Relaxed structures from a DFT study of the reaction Sn-O + H2O → Sn-OH + H-O of one molecule with one Sn-O bond in amorphous SnO2

They can include metastable forms, forms that only their symmetry keeps from distorting, and reference structures, such as a clean host or a free molecule. Many lattices were held, and may come from another functional. Learned potentials proposed many of the starting structures, and made any amorphous part.

A cell of the film with the gas or its products, at a minimum along the reaction's path (2 H, 71 O and 35 Sn atoms), relaxed in r2SCAN+rVV10:
108
Lattice="10.6012 -0.0528 0.2385 -0.0532 11.1189 -0.2633 0.2412 -0.2624 10.9249" pbc="T T T"
O 10.312 8.592 0.179
O 6.049 4.178 0.256
Sn 0.733 6.949 0.255
O 4.957 7.027 0.341
O 2.612 2.452 0.694
O 2.253 9.457 0.75
Sn 4.161 3.825 0.767
O 6.3 0.285 0.884
O 7.693 8.662 0.962
Sn 9.668 4.193 1.152
O 4.691 9.27 1.373
O 0.499 0.363 1.638
O 9.566 6.233 1.55
Sn 7.097 1.988 1.736
O 6.8 6.079 1.849
O 5.125 2.564 1.961
O 3.673 5.359 1.973
Sn 6.526 10.019 2.094
O 0.647 3.791 2.186
O 1.487 6.953 2.174
Sn 1.57 1.946 2.416
O 8.474 3.233 2.352
Sn 4.999 7.045 2.392
Sn 8.213 7.345 2.568
O 8.29 -0.03 2.732
Sn 3.197 9.883 2.669
O 3.131 0.758 3.025
Sn 1.943 5.113 3.09
O 6.519 8.347 3.2
Sn 10.017 10.623 3.25
O 9.644 8.596 3.25
O 2.85 3.242 3.365
O 1.314 9.744 3.44
O 3.508 8.027 3.465
O 5.099 10.478 3.617
O 6.584 1.629 3.688
O 0.342 1.328 3.945
Sn 4.517 2.157 3.861
O 0.199 5.863 4.027
Sn 0.677 7.889 4.013
O 5.084 6.25 4.206
O 7.956 6.443 4.326
H 9.962 2.17 4.947
O 5.554 3.571 5.003
O 2.671 5.443 4.954
O 8.075 4.14 5.265
O 9.96 10.481 5.34
Sn 6.418 5.373 5.362
Sn 7.28 2.321 5.452
Sn 3.722 7.212 5.478
Sn 5.547 10.394 5.62
O 4.634 1.243 5.66
O 1.747 2.598 5.736
Sn 9.305 5.799 5.651
O 1.877 8.005 5.671
O 9.469 2.191 5.846
O 7.374 0.33 5.904
Sn 0.852 0.861 5.999
O 10.054 7.644 6.021
O 4.372 8.939 6.234
O 2.201 10.717 6.222
H 9.676 3.031 6.325
O 7.073 9.071 6.539
Sn 1.981 4.356 6.567
O 5.164 6.345 6.713
O 10.489 4.77 6.891
O 7.691 6.111 6.905
Sn 8.658 10.341 6.893
O 6.599 2.784 7.334
O 3.88 4.03 7.309
Sn 0.741 7.848 7.425
Sn 4.697 2.183 7.473
O 2.423 6.198 7.48
O 5.091 0.03 7.778
Sn 6.586 7.575 7.848
O 10.307 0.527 7.885
Sn 2.954 10.655 8.053
O 9.545 8.965 8.168
O 3.006 1.618 8.268
O 1.189 3.573 8.334
O 8.982 3.015 8.52
O 7.84 0.355 8.658
Sn 3.999 5.618 8.688
O 1.809 9.057 8.67
O 4.78 7.532 8.815
Sn 10.164 4.653 8.978
O 6.052 5.087 8.99
O 10.62 6.588 9.101
Sn 7.077 3.234 9.339
O 7.866 7.021 9.434
O 6.8 9.231 9.381
O 5.464 1.932 9.546
Sn 9.481 1.206 9.593
Sn 6.086 -0.034 9.698
O 4.162 10.216 9.71
O 1.683 0.413 9.757
Sn 2.007 2.513 9.816
O 3.485 4.065 9.974
Sn 8.724 8.78 10.058
O 2.743 6.806 10.234
O 8.627 4.633 10.425
O 9.612 10.602 10.407
Sn 4.034 8.35 10.535
O 0.734 4.776 10.597
Sn 0.976 10.096 10.638
O 7.95 1.934 10.73
O 10.665 2.316 10.815
Sn 6.931 5.839 10.762

A cell of the film after the reaction (2 H, 71 O and 35 Sn atoms), relaxed in r2SCAN+rVV10:
108
Lattice="10.6012 -0.0528 0.2385 -0.0532 11.1189 -0.2633 0.2412 -0.2624 10.9249" pbc="T T T"
O 6.063 4.178 0.248
Sn 0.734 6.966 0.237
O 10.309 8.622 0.238
O 4.978 7.036 0.346
O 2.661 2.439 0.649
O 2.263 9.468 0.742
Sn 4.182 3.832 0.762
O 6.304 0.288 0.878
O 7.684 8.645 0.972
Sn 9.681 4.19 1.15
O 4.683 9.28 1.365
O 9.561 6.228 1.546
O 0.516 0.364 1.657
Sn 7.112 1.974 1.744
O 6.796 6.055 1.865
O 5.146 2.572 1.97
O 3.671 5.368 1.955
Sn 6.512 10.011 2.083
O 0.673 3.785 2.17
O 1.478 6.957 2.174
Sn 1.627 1.958 2.338
O 8.524 3.188 2.352
Sn 4.992 7.041 2.397
Sn 8.201 7.327 2.579
O 8.287 -0.036 2.713
Sn 3.184 9.886 2.664
O 3.116 0.761 3.032
Sn 1.951 5.118 3.086
O 6.504 8.343 3.199
Sn 9.996 10.59 3.234
O 2.877 3.247 3.334
O 9.624 8.58 3.26
O 1.285 9.754 3.423
O 3.503 8.035 3.469
O 5.089 10.488 3.599
O 6.617 1.64 3.705
O 0.264 1.451 3.87
Sn 4.546 2.167 3.874
O 0.199 5.846 4.023
Sn 0.666 7.883 4.014
O 5.075 6.238 4.207
H 10.264 2.136 4.356
O 7.947 6.463 4.351
O 2.676 5.452 4.947
O 5.575 3.547 5.042
O 8.11 4.135 5.213
O 9.942 10.542 5.314
Sn 6.426 5.353 5.355
Sn 7.403 2.285 5.46
Sn 3.717 7.214 5.493
O 4.581 1.225 5.649
Sn 9.313 5.769 5.649
Sn 5.515 10.388 5.61
O 1.697 2.661 5.682
O 1.858 7.997 5.668
O 7.338 0.275 5.891
O 10.025 7.659 5.998
Sn 0.705 1 6.07
O 9.41 2.086 6.062
O 4.279 8.989 6.229
O 2.079 10.813 6.194
Sn 1.983 4.386 6.567
O 7.042 9.044 6.553
O 5.194 6.37 6.698
H 9.353 2.618 6.903
O 7.71 6.056 6.923
Sn 8.631 10.327 6.887
O 10.572 4.997 6.983
O 6.63 2.77 7.325
O 3.886 4.042 7.305
Sn 4.714 2.192 7.439
Sn 0.708 7.836 7.415
O 2.466 6.226 7.475
O 5.08 0.042 7.761
Sn 6.622 7.538 7.858
O 10.311 0.439 7.981
Sn 2.921 10.661 7.984
O 3.013 1.634 8.237
O 9.498 8.931 8.164
O 1.18 3.571 8.318
O 9.018 3.033 8.519
O 1.774 9.074 8.643
O 7.828 0.362 8.658
Sn 4.014 5.625 8.692
O 4.808 7.526 8.816
Sn 10.188 4.694 9.003
O 6.068 5.093 8.989
O 10.672 6.631 9.195
Sn 7.082 3.233 9.323
O 6.803 9.229 9.403
O 5.467 1.938 9.534
O 7.892 7.012 9.451
Sn 9.472 1.193 9.628
Sn 6.066 -0.041 9.676
O 4.144 10.209 9.667
O 1.708 0.423 9.757
Sn 2.025 2.516 9.787
O 3.494 4.077 9.972
Sn 8.725 8.784 10.077
O 2.76 6.819 10.24
O 8.64 4.627 10.424
O 9.615 10.599 10.434
Sn 4.052 8.36 10.523
O 0.755 4.774 10.606
Sn 0.993 10.101 10.626
O 7.956 1.954 10.733
O 10.686 2.312 10.818
Sn 6.945 5.837 10.774

A cell of the film with the gas or its products, at a minimum along the reaction's path (2 H, 71 O and 35 Sn atoms), relaxed in r2SCAN+rVV10:
108
Lattice="11.0548 -0.0293 0.2936 -0.033 10.9348 0.0089 0.2999 0.0115 10.9934" pbc="T T T"
O 2.618 1.487 0.213
O 4.896 3.195 0.321
Sn 10.999 5.666 0.363
O 1.932 9.142 0.412
O 10.288 10.628 0.411
Sn 2.78 3.572 0.52
O 0.779 4.023 0.904
O 5.869 6.368 0.947
Sn 2.843 7.307 0.853
O 7.865 2.985 0.982
Sn 3.487 10.643 0.962
Sn 11.002 8.881 1.055
Sn 6.196 1.804 1.273
O 3.508 5.326 1.344
Sn 9.497 1.737 1.475
O 9.312 5.781 1.501
O 0.65 7.028 1.481
Sn 7.705 7.124 1.564
O 4.25 8.853 1.579
O 9.078 8.632 1.841
O 7.903 0.621 2.046
O 0.172 1.374 2.033
O 4.885 0.672 2.321
Sn 5.321 5.011 2.312
O 2.597 3.011 2.448
O 2.494 0.246 2.846
O 5.527 3.103 2.841
O 6.65 8.471 2.803
O 0.384 9.19 2.785
Sn 0.678 3.336 2.944
O 9.727 3.281 2.938
O 7.257 5.623 2.859
O 2.676 7.406 2.898
Sn 8.11 9.843 3.116
Sn 4.556 8.139 3.465
Sn 0.618 0.094 3.587
Sn 3.782 1.714 3.59
Sn 9.055 5.095 3.626
O 0.21 5.28 3.568
Sn 0.768 7.266 3.571
H 6.682 3.381 3.814
O 4.934 6.162 3.901
O 7.505 3.617 4.327
O 9.067 7.092 4.376
O 9.644 10.615 4.352
O 0.651 1.995 4.521
O 4.078 9.794 4.46
H 8.606 2.16 4.689
O 7.173 10.556 4.699
O 3.343 3.213 4.787
O 4.981 1.24 5.264
O 3.416 7.471 5.308
O 0.782 8.028 5.401
O 1.323 10.725 5.534
O 8.729 1.996 5.647
O 9.389 4.771 5.715
O 6.099 8.134 5.696
Sn 5.541 10.261 5.81
Sn 2.456 9.095 5.926
Sn 4.908 6.394 6.047
Sn 8.663 0.045 6.133
O 6.801 5.601 6.103
Sn 8.058 7.211 6.142
Sn 7.759 3.728 6.308
Sn 4.294 2.766 6.435
Sn 0.852 1.548 6.554
O 3.861 4.747 6.846
O 8.478 9.077 6.816
O 6.846 0.345 7.122
O 0.749 3.431 7.05
O 3.991 9.968 7.05
O 2.806 1.685 7.159
O 6.08 3.289 7.253
O 10.071 0.707 7.426
Sn 10.516 4.823 7.528
O 9.784 6.736 7.513
O 1.182 5.973 7.75
O 4.122 7.065 7.831
O 1.961 8.77 7.935
O 8.902 3.653 7.985
O 7.205 7.122 8.177
Sn 0.277 7.742 8.156
O 1.048 0.759 8.593
Sn 2.968 5.428 8.553
O 4.811 1.769 8.715
Sn 3.997 8.862 8.744
O 10.131 9.235 8.802
O 6.03 9.373 8.84
Sn 8.103 8.786 8.878
Sn 6.374 0.411 9.126
Sn 2.848 1.359 9.191
Sn 5.763 3.479 9.35
O 4.802 5.189 9.424
Sn 10.267 0.226 9.476
O 2.79 3.511 9.468
O 7.277 2.189 9.601
O 8.242 10.682 9.557
O 10.353 4.811 9.786
O 3.641 10.506 9.778
O 7.245 4.823 9.888
Sn 6.201 6.602 9.91
Sn 8.783 3.556 10.023
O 2.2 6.111 10.333
O 4.465 7.673 10.298
O 10.073 2.041 10.459
O 10.984 7.529 10.47
O 7.79 7.769 10.617
O 5.829 0.353 11.042

A cell of the film after the reaction (2 H, 71 O and 35 Sn atoms), relaxed in r2SCAN+rVV10:
108
Lattice="11.0548 -0.0293 0.2936 -0.033 10.9348 0.0089 0.2999 0.0115 10.9934" pbc="T T T"
Sn 0.001 5.704 0.029
O 2.64 1.47 0.215
O 10.368 10.627 0.338
O 4.92 3.176 0.39
O 1.981 9.098 0.425
Sn 2.81 3.561 0.55
O 0.788 4.032 0.932
Sn 2.902 7.273 0.858
Sn 3.527 10.601 0.924
O 7.934 2.981 0.991
O 5.983 6.277 0.999
Sn 11.038 8.876 1.014
Sn 6.245 1.747 1.27
Sn 9.523 1.744 1.447
O 3.579 5.307 1.384
O 9.367 5.794 1.503
O 0.666 7.026 1.476
Sn 7.745 7.093 1.617
O 4.308 8.818 1.577
O 9.112 8.632 1.822
O 7.952 0.589 2.017
O 0.181 1.397 2.022
O 4.866 0.631 2.292
Sn 5.413 4.939 2.367
O 2.624 2.979 2.466
O 2.457 0.168 2.795
O 5.612 3.012 2.805
O 6.711 8.422 2.848
O 0.366 9.202 2.764
O 2.698 7.418 2.9
Sn 0.705 3.314 2.966
O 7.372 5.501 3.014
O 9.704 3.29 3.059
Sn 8.156 9.832 3.116
Sn 4.581 8.141 3.463
Sn 0.606 0.09 3.586
Sn 3.725 1.549 3.611
Sn 9.274 5.228 3.598
O 0.314 5.307 3.608
Sn 0.804 7.331 3.572
O 4.997 6.18 3.881
H 6.045 3.201 4.18
O 9.216 7.184 4.388
O 9.662 10.64 4.359
O 0.447 1.98 4.527
O 4.119 9.805 4.453
H 9.073 2.389 4.73
O 7.209 10.539 4.688
O 3.01 2.879 4.879
O 5.99 3.679 5.064
O 4.976 1.189 5.236
O 3.484 7.491 5.304
O 8.381 2.103 5.368
O 0.846 8.107 5.402
O 1.476 10.802 5.485
O 9.302 4.67 5.592
O 6.155 8.172 5.709
Sn 5.597 10.274 5.819
Sn 2.54 9.13 5.923
Sn 4.983 6.403 6.023
Sn 8.676 0.182 6.1
Sn 8.13 7.328 6.141
O 6.91 5.727 6.172
Sn 4.434 2.868 6.281
Sn 7.618 3.793 6.307
Sn 1.053 1.626 6.492
O 3.87 4.792 6.744
O 8.51 9.181 6.829
O 0.805 3.491 6.998
O 6.884 0.441 7.109
O 4.059 9.981 7.065
O 2.972 1.804 7.221
O 10.138 0.836 7.326
O 9.868 6.737 7.392
O 6.07 3.338 7.475
Sn 10.519 4.816 7.498
O 1.222 5.963 7.765
O 4.2 7.06 7.825
O 8.89 3.675 7.932
O 2.037 8.769 7.921
Sn 0.347 7.749 8.099
O 7.335 7.143 8.227
O 1.136 0.778 8.505
Sn 3.035 5.416 8.53
Sn 4.081 8.848 8.746
O 10.212 9.252 8.75
O 6.105 9.394 8.813
O 4.892 1.708 8.897
Sn 8.176 8.815 8.917
Sn 6.447 0.422 9.139
Sn 2.928 1.359 9.192
Sn 10.357 0.263 9.393
O 4.851 5.207 9.444
O 2.853 3.526 9.497
Sn 5.773 3.465 9.454
O 8.335 10.718 9.524
O 7.324 2.18 9.702
O 10.377 4.819 9.757
O 3.655 10.464 9.79
O 7.292 4.814 9.933
Sn 6.282 6.593 9.933
Sn 8.822 3.545 9.996
O 2.262 6.102 10.335
O 4.555 7.67 10.316
O 10.144 2.051 10.426
O 11.023 7.523 10.422
O 7.816 7.799 10.675
O 5.927 0.256 11.068

A cell of the film with the gas or its products, at a minimum along the reaction's path (2 H, 71 O and 35 Sn atoms), relaxed in r2SCAN+rVV10:
108
Lattice="10.6012 -0.0528 0.2385 -0.0532 11.1189 -0.2633 0.2412 -0.2624 10.9249" pbc="T T T"
O 6.075 4.193 0.244
O 10.31 8.627 0.227
Sn 0.736 6.97 0.266
O 4.95 7.001 0.371
O 2.652 2.455 0.672
Sn 4.204 3.809 0.745
O 2.257 9.452 0.732
O 6.288 0.28 0.9
O 7.678 8.642 0.978
Sn 9.698 4.181 1.176
O 4.694 9.266 1.376
O 0.506 0.363 1.575
O 9.569 6.221 1.577
Sn 7.151 1.938 1.77
O 6.795 6.047 1.882
O 5.186 2.603 1.982
O 3.685 5.288 2.011
Sn 6.516 10.001 2.106
O 0.684 3.733 2.195
O 1.501 6.909 2.193
Sn 1.64 1.895 2.379
O 8.529 3.191 2.377
Sn 4.989 7.006 2.422
Sn 8.2 7.322 2.589
O 8.3 -0.035 2.691
Sn 3.197 9.866 2.665
O 3.233 0.737 2.907
Sn 1.952 5.06 3.116
O 6.504 8.329 3.207
O 9.654 8.562 3.207
Sn 10.039 10.576 3.184
O 1.314 9.689 3.402
O 2.823 3.167 3.507
O 3.521 8.024 3.489
O 5.097 10.461 3.635
O 6.618 1.615 3.725
O 0.518 1.169 3.899
Sn 4.577 2.148 3.859
O 0.2 5.81 4.047
Sn 0.665 7.851 4.003
O 5.066 6.236 4.242
O 7.94 6.47 4.364
H 9.699 2.189 4.705
O 5.588 3.547 5.049
O 2.677 5.462 4.974
O 8.094 4.166 5.278
O 9.863 10.384 5.288
Sn 6.42 5.37 5.389
Sn 7.376 2.313 5.49
Sn 3.713 7.248 5.522
O 9.396 2.021 5.62
Sn 5.486 10.406 5.637
O 4.529 1.249 5.66
Sn 9.298 5.784 5.667
O 1.836 7.996 5.675
O 1.192 2.858 5.785
H 0.246 3.144 5.784
Sn 0.636 0.822 5.91
O 7.29 0.31 5.953
O 10.012 7.66 5.986
O 2.115 10.855 6.154
O 4.22 9.036 6.285
Sn 2.011 4.518 6.644
O 6.99 9.045 6.555
O 5.196 6.406 6.719
O 7.71 6.091 6.948
Sn 8.574 10.316 6.881
O 10.579 5.045 7.006
O 3.888 4.068 7.294
O 6.619 2.792 7.356
Sn 0.666 7.857 7.415
Sn 4.717 2.207 7.462
O 2.521 6.313 7.503
O 5.063 0.075 7.784
O 10.215 0.504 7.849
Sn 6.623 7.551 7.887
Sn 2.928 10.679 7.964
O 2.98 1.675 8.192
O 9.47 8.934 8.156
O 1.235 3.677 8.362
O 9.004 3.044 8.533
O 1.747 9.109 8.617
O 7.801 0.359 8.676
Sn 4.032 5.65 8.742
O 4.818 7.547 8.848
Sn 10.168 4.694 9.024
O 6.069 5.115 8.998
O 10.68 6.631 9.196
Sn 7.094 3.239 9.35
O 6.798 9.235 9.415
O 7.898 7.021 9.472
Sn 9.466 1.217 9.578
O 5.452 1.953 9.567
Sn 6.056 -0.031 9.712
O 1.699 0.441 9.707
O 4.131 10.216 9.672
Sn 2.025 2.527 9.796
O 3.51 4.077 9.973
Sn 8.722 8.799 10.089
O 2.758 6.822 10.248
O 9.633 10.609 10.368
O 8.644 4.641 10.458
Sn 4.053 8.365 10.545
O 0.757 4.782 10.64
Sn 1.006 10.098 10.577
O 7.962 1.938 10.752
O 10.681 2.328 10.78
Sn 6.949 5.85 10.793

A cell of the film after the reaction (2 H, 71 O and 35 Sn atoms), relaxed in r2SCAN+rVV10:
108
Lattice="10.6012 -0.0528 0.2385 -0.0532 11.1189 -0.2633 0.2412 -0.2624 10.9249" pbc="T T T"
O 6.066 4.18 0.247
Sn 0.73 6.973 0.245
O 10.294 8.614 0.21
O 4.928 6.991 0.365
O 2.631 2.454 0.691
Sn 4.193 3.791 0.733
O 2.243 9.447 0.72
O 6.274 0.285 0.877
O 7.657 8.628 0.968
Sn 9.68 4.193 1.157
O 4.675 9.269 1.356
O 0.479 0.351 1.591
O 9.555 6.231 1.554
Sn 7.149 1.933 1.75
O 6.787 6.051 1.872
O 5.166 2.583 1.981
O 3.67 5.259 2.012
Sn 6.499 9.999 2.078
O 0.685 3.766 2.163
O 1.494 6.938 2.165
O 8.492 3.222 2.344
Sn 1.568 1.895 2.373
Sn 4.979 7.006 2.413
Sn 8.189 7.328 2.589
Sn 3.173 9.869 2.648
O 8.278 -0.033 2.664
O 3.171 0.743 2.917
Sn 1.927 5.102 3.086
O 6.482 8.336 3.2
O 9.619 8.595 3.22
Sn 10.004 10.623 3.223
O 1.29 9.714 3.398
O 3.511 8.026 3.473
O 2.772 3.143 3.557
O 5.085 10.5 3.599
O 6.644 1.629 3.713
Sn 4.589 2.098 3.848
O 0.393 1.272 3.922
O 0.179 5.846 4.006
Sn 0.636 7.884 4.002
O 5.047 6.214 4.223
O 7.922 6.469 4.362
H 2.098 2.789 4.846
O 2.642 5.46 4.957
O 5.564 3.512 5.062
O 8.098 4.139 5.194
O 9.844 10.451 5.308
Sn 6.405 5.335 5.365
Sn 7.448 2.285 5.46
Sn 3.697 7.233 5.508
O 4.507 1.216 5.644
Sn 9.297 5.753 5.638
Sn 5.484 10.396 5.615
O 1.823 8.001 5.664
O 1.692 2.713 5.775
O 7.298 0.29 5.907
Sn 0.571 0.954 5.948
O 9.991 7.648 5.982
O 9.402 2.092 6.132
O 4.211 9.029 6.238
O 2.031 10.891 6.16
Sn 1.978 4.505 6.642
O 6.992 9.043 6.552
O 5.199 6.401 6.695
O 7.707 6.032 6.933
Sn 8.576 10.324 6.896
H 9.315 2.546 7.022
O 10.567 5.002 6.979
O 6.633 2.781 7.332
O 3.88 4.081 7.312
Sn 4.712 2.22 7.415
Sn 0.65 7.881 7.399
O 2.507 6.304 7.487
O 5.062 0.071 7.757
Sn 6.626 7.528 7.856
Sn 2.885 10.7 7.943
O 10.288 0.42 7.955
O 3.023 1.67 8.247
O 9.444 8.916 8.155
O 1.181 3.598 8.322
O 9.015 3.034 8.53
O 1.73 9.114 8.615
O 7.8 0.373 8.663
Sn 4.02 5.643 8.731
O 4.824 7.531 8.834
Sn 10.166 4.703 9.009
O 6.057 5.096 8.996
O 10.671 6.633 9.163
Sn 7.078 3.227 9.336
O 6.785 9.237 9.404
O 7.877 7.012 9.458
Sn 9.473 1.184 9.614
O 5.451 1.952 9.556
O 4.11 10.21 9.642
Sn 6.034 -0.035 9.677
O 1.682 0.444 9.734
Sn 2.014 2.522 9.802
O 3.476 4.083 9.981
Sn 8.7 8.787 10.083
O 2.749 6.825 10.224
O 8.626 4.633 10.423
O 9.605 10.589 10.407
Sn 4.045 8.367 10.521
O 0.739 4.789 10.604
Sn 0.987 10.09 10.584
O 7.963 1.944 10.736
O 10.672 2.327 10.804
Sn 6.93 5.842 10.784

A cell of the film with the gas or its products, at a minimum along the reaction's path (2 H, 71 O and 35 Sn atoms), relaxed in r2SCAN+rVV10:
108
Lattice="10.684 0.0784 0.0912 0.0793 10.8844 -0.5332 0.0901 -0.5462 10.9422" pbc="T T T"
O 5.341 7.083 -0.3
O 0.21 1.587 0.074
O 7.985 8.645 0.209
Sn 3.517 9.834 0.224
O 9.391 3.731 0.436
O 1.622 10.413 0.388
Sn 4.872 5.195 0.507
Sn 7.277 6.861 0.527
H 9.384 1.395 0.81
O 1.967 3.085 0.817
O 3.714 1.022 1.063
Sn 0.087 6.722 1.223
O 6.56 0.166 1.29
H 7.824 1.045 1.314
O 3.242 5.956 1.371
O 8.881 6.019 1.407
Sn 8.959 9.901 1.429
O 8.77 1.198 1.572
O 7.096 3.181 1.61
Sn 5.499 1.9 1.82
O 4.401 3.631 1.808
O 1.722 7.957 1.81
O 6.095 5.965 1.949
O 4.377 9.062 1.868
Sn 1.216 1.399 1.998
O 0.455 5.056 2.317
Sn 2.419 4.384 2.423
O 9.995 8.43 2.378
Sn 9.107 4.16 2.544
O 7.104 8.226 2.574
Sn 3.429 7.426 2.794
O 10.459 0.111 2.861
O 10.4 2.622 3.101
Sn 0.928 9.395 3.141
Sn 6.094 9.836 3.096
O 8.026 10.721 3.081
O 2.2 0.142 3.393
O 2.337 2.675 3.413
O 5.061 0.776 3.473
Sn 6.655 6.613 3.814
O 8.531 5.612 3.907
O 2.689 5.767 3.913
O 8.022 2.915 4.034
O 4.929 7.831 4.144
O 2.477 8.585 4.158
Sn 9.271 1.273 4.276
Sn 3.293 1.37 4.577
O 5.783 5.027 4.603
O 10.607 10.244 4.765
O 6.278 10.043 5.113
O 0.118 4.698 5.306
O 0.246 7.374 5.26
O 7.609 7.551 5.329
O 4.828 2.392 5.471
Sn 6.715 3.583 5.517
Sn 9.255 6.258 5.72
Sn 3.702 8.721 5.745
Sn 1.745 5.955 5.76
O 3.784 -0.057 6.027
O 1.797 1.667 6.039
O 9.822 1.982 6.098
O 7.303 1.768 6.351
O 2.484 4.096 6.487
Sn 10.641 9.234 6.526
Sn 0.575 3.254 6.621
O 8.181 4.751 6.575
O 3.155 7.018 6.567
O 2.016 9.555 6.605
Sn 5.541 0.866 6.678
O 8.816 10.23 6.695
Sn 7.161 8.928 6.756
O 9.141 7.65 7.241
O 5.084 8.68 7.178
O 5.701 3.96 7.386
O 0.722 5.726 7.606
Sn 2.242 0.588 7.653
Sn 8.857 1.337 7.843
O 6.3 6.584 7.872
O 4.12 1.647 8.035
Sn 3.811 3.782 7.97
O 6.371 -0.054 8.188
O 0.204 0.265 8.229
Sn 7.251 4.938 8.385
O 0.429 8.53 8.375
O 10.319 2.996 8.451
O 7.827 2.987 8.66
O 3.5 5.633 8.753
Sn 4.758 7.353 8.813
O 7.533 8.84 8.769
O 2.092 2.493 8.965
Sn 1.626 6.39 9.221
Sn 9.247 7.894 9.328
Sn 0.754 10.186 9.528
O 2.654 -0.056 9.56
O 8.469 6.033 9.602
O 8.307 0.797 9.847
O 2.949 7.868 9.77
O 5.088 9.211 9.842
O 4.185 3.522 10
Sn 6.614 -0.451 10.155
Sn 0.537 2.985 10.238
Sn 3.585 1.644 10.305
O 0.155 7.168 10.423
O 9.735 9.62 10.433
O 6.747 4.402 10.466
O 5.726 1.441 10.573
Sn 7.685 2.598 10.605
O 1.132 4.882 10.553

A cell of the film with the gas or its products, at a minimum along the reaction's path (2 H, 71 O and 35 Sn atoms), relaxed in r2SCAN+rVV10:
108
Lattice="10.684 0.0784 0.0912 0.0793 10.8844 -0.5332 0.0901 -0.5462 10.9422" pbc="T T T"
O 5.381 7.058 -0.295
O 0.256 1.59 0.069
O 8.003 8.65 0.203
Sn 3.519 9.805 0.209
O 1.624 10.383 0.372
O 9.401 3.705 0.504
Sn 4.908 5.18 0.508
Sn 7.309 6.868 0.566
O 1.982 3.116 0.816
H 9.5 1.504 0.872
O 3.659 1.016 1.041
Sn 0.111 6.775 1.193
O 6.445 0.005 1.379
O 8.74 1.187 1.436
O 3.286 5.957 1.375
O 8.94 6.035 1.414
Sn 8.915 10.009 1.367
O 7.124 2.977 1.636
H 8.075 1.91 1.718
Sn 5.459 1.818 1.798
O 4.44 3.609 1.789
O 1.73 7.962 1.789
O 4.363 9.057 1.869
Sn 1.271 1.4 1.977
O 6.159 5.904 1.962
O 0.512 5.11 2.325
O 9.989 8.502 2.304
Sn 2.473 4.384 2.415
Sn 9.28 4.253 2.629
O 7.072 8.213 2.574
O 10.462 0.151 2.808
Sn 3.422 7.435 2.794
Sn 6.125 9.891 3.009
O 10.46 2.62 3.094
Sn 0.912 9.424 3.095
O 2.196 0.154 3.4
O 2.385 2.679 3.398
O 5.022 0.792 3.492
O 7.971 -0.109 3.611
Sn 6.634 6.621 3.832
O 8.554 5.664 3.921
O 2.708 5.765 3.91
O 8.128 2.951 4.049
O 2.446 8.594 4.141
O 4.888 7.771 4.169
Sn 9.351 1.262 4.322
Sn 3.29 1.385 4.602
O 5.813 5.007 4.619
O 10.592 10.298 4.728
O 6.256 10.038 5.063
O 0.232 7.389 5.248
O 0.118 4.696 5.281
O 7.597 7.549 5.349
O 4.843 2.392 5.495
Sn 6.762 3.569 5.518
Sn 1.738 5.957 5.723
Sn 9.251 6.267 5.743
Sn 3.682 8.723 5.73
O 3.774 -0.05 6.047
O 1.793 1.707 6.045
O 9.849 2.021 6.141
O 7.327 1.745 6.342
O 2.511 4.113 6.47
Sn 10.636 9.244 6.501
O 8.21 4.741 6.597
O 3.068 7.058 6.599
O 1.985 9.585 6.555
Sn 5.554 0.849 6.673
Sn 0.584 3.319 6.682
Sn 7.137 8.945 6.741
O 8.813 10.221 6.67
O 5.077 8.635 7.148
O 9.155 7.642 7.25
O 5.741 3.938 7.39
Sn 2.23 0.602 7.636
O 0.706 5.657 7.587
Sn 8.875 1.328 7.844
Sn 3.845 3.777 7.945
O 6.307 6.549 7.88
O 4.131 1.646 8.039
O 6.35 -0.093 8.193
O 0.191 0.275 8.223
O 0.451 8.526 8.343
Sn 7.272 4.919 8.411
O 10.321 3.02 8.5
O 7.839 2.969 8.671
O 3.515 5.619 8.737
Sn 4.777 7.336 8.813
O 7.529 8.811 8.756
O 2.1 2.507 8.964
Sn 1.636 6.38 9.177
Sn 9.254 7.885 9.317
O 2.652 -0.065 9.528
Sn 0.763 10.178 9.51
O 8.479 6.024 9.625
Sn 6.728 10.386 9.665
O 8.305 0.77 9.804
O 2.964 7.838 9.762
O 5.08 9.199 9.813
O 4.239 3.507 9.984
Sn 3.604 1.634 10.258
Sn 0.552 3.001 10.263
O 0.179 7.178 10.376
O 9.736 9.627 10.384
O 6.795 4.357 10.512
O 5.735 1.367 10.581
Sn 7.71 2.552 10.613
O 1.145 4.902 10.552
